| Formula | Symmetry | System | Method | Remark | ¹⁷O A_iso [MHz] | b(¹⁷O) in A∥ = a + 2b [MHz] | CQ(¹⁷O) [MHz] | Spin-up minus spin-down electron count in the atom's Voronoi cell [electrons] |
|---|---|---|---|---|---|---|---|---|
| monoclinic hafnium dioxide | P2₁/c, #14 | V_O-V_Hf complex, charge -3, spin 1/2, on the O site with 3 Hf at a mean 2.08 Å, about C1 symmetry, nucleus: O with 3 Hf at 2.05 to 2.11 Å, 2.11 Å from the atom with the most spin | PBEsol on HSE06 geometries | - | -6.56 | -3.28 | -1.01 | 0.059 |
| α-quartz silicon dioxide | - | Hᵢ-P_Si complex, charge -1, spin 1/2, about C1 symmetry, nucleus: O with 1 Si at 1.59 Å and 1 P at 1.73 Å, 1.73 Å from the atom with the most spin | DD-PBE0 on HSE06 geometries | this charge is never the stable one | -37.8 | -14.9 | -5.55 | 0.091 |
| alpha-Al2O3 | R-3c | Fe on Al's site, charge +1, spin 1, about C1 symmetry, nucleus: O with 1 Fe at 1.87 Å and 3 Al at 1.88 to 2.03 Å, 1.87 Å from the atom with the most spin, the lower in isotropic coupling's size of 2 such | PBEsol on HSE06 geometries | - | -0.93 | 4.05 | -4.35 | 0.046 |